HSE06 hybrid DFT run on Cs4K3RbTe4 (P-43m) finished: computed bandgap energy = 2.60 eV
optB88-vdW run on Sc3As2 (R-3m) finished: computed bandgap energy = 0.00 eV
DD-PBE0 run on Al3As2Sb (I-4m2), +2.25% (110) biaxial strain finished: computed bandgap energy = 1.42 eV
HSE06 hybrid DFT run on Ga3B2As5 (Imm2) finished: computed bandgap energy = 1.24 eV
DFT (PBEsol) run on LiRhF4 (Cmmm), uniaxial ε_[010] = +2.4%, ε_⊥ = 0 finished: computed bandgap energy = 1.03 eV
r2SCAN+rVV10 run on MnPdNi2 (C2/m) finished: computed bandgap energy = 0.00 eV
r2SCAN+D3(BJ) run on HgBe5S3Se3 (P3m1) finished: computed bandgap energy = 1.64 eV
MS1 run on Si3P4 (Fd-3m) finished: computed bandgap energy = 0.00 eV